Calculated properties

crystal  case  functional  remark  molecular adsorption energy (negative if bound) [eV]
amorphous SiO2 with 4.1 OH per nm²  dichlorobis(cyclopentadienyl)hafnium adsorbed on a full inhibitor layer of acetic acid (bound by AcOH + OH* → C2H3O2* + H2O; 3.4 per nm²), 1.45 nm² cell  HSE06-D3(BJ)//r²SCAN+rVV10  not checked against measurements; one patch of a glass that a learned potential made; the slab has a lower form  -1.02